Within TASK, As1 Au2 Ba4 P1 (P2/m) (remark: doubtful) is found to have an orientationally averaged effective hole mass (harmonic average) of 1.094 mₑ.